Computed values

G0W0+BSE predicts that CAl4Cl6O (space group R3m) (1 GPa) has a binding energy Eb of the lowest-energy direct exciton of 1.372 eV, a lowest bright exciton energy of 3.403 eV and a real part of the complex refractive index at 589 nm with excitonic effects of 1.977.
revTPSS predicts that Cd3GeS3Te (space group Amm2) has a calculated bandgap energy of 0.88 eV.